Simulation summary

Compound & Case & Method & Cr–ligand Wiberg bond order (carboxyl O donor) & Smallest Cr–O(water) Wiberg bond index (WBI) & Cr–H₂O Wiberg bond order (highest value) \\
\hline
[Cr(C$_{2}$H$_{3}$O$_{2}$)$_{2}$(H$_{2}$O)$_{4}$]+ in aqueous media & octahedral, quartet, ligand bound by 2 carboxyl O; ligand, in any protonation state: acetate & ωB97M-V/SMD//B3LYP-D4 with no outer waters & 0.43 & 0.31 & 0.38 \\